DFT results

r2SCAN+rVV10 gives an N atom (bonded to 2 C and Al; one of 2 alike) of intact adsorbed Al(NMe2)3 on OH-terminated amorphous Al2O3 (7.2 OH nm⁻²) (adsorbed at a surface density of 0.90 × 10¹⁴ per cm²) (remark: one small patch, and a learned potential made the glass; the surface is metastable, as it has a lower form; at best metastable, as a reacted form is lower; a bond of the surface opens) a N-C bond distance of 1.44 angstrom, a N-Al bond distance of 1.81 angstrom and a vertical distance above the highest heavy atom of the adsorbate-free surface of 1.8 angstrom.
r2SCAN+rVV10 gives an N atom (in C9H16HfN2; bonded to 2 C and Hf; accepting an H bond from O) of the adsorbed product of the step O-Hf(C5H5)(NMe2)2* + H → O-Hf(C5H5)(NMe2)(NMeCH2)* + H2 (earlier: HfCp(NMe2)3 binds at O-H and loses NMe2 as HNMe2) on α-cristobalite SiO2(101) with 4.9 single silanols per nm² (coverage 0.61 per nm²) (remark: the product may have lower forms) a N-C bond distance of 1.46 angstrom, a N-Hf bond distance of 2.10 angstrom, a H···A hydrogen-bond length (accepted from O) of 1.65 angstrom and a vertical distance above the highest heavy atom of the adsorbate-free surface of 2.0 angstrom.
r2SCAN+rVV10 gives an N atom (bonded to 2 C and Sn; one of 2 alike) of intact adsorbed Sn(NMe2)4 on OH-terminated amorphous HfO2 (6.7 OH nm⁻²) (adsorbed at a surface density of 0.84 × 10¹⁴ per cm²) (remark: one small patch, and a learned potential made the glass; at best metastable, as a reacted form is lower; a bond of the surface opens) a N-C bond distance of 1.44 angstrom, a N-Sn bond distance of 2.07 angstrom and a vertical distance above the highest heavy atom of the adsorbate-free surface of 3.6 angstrom.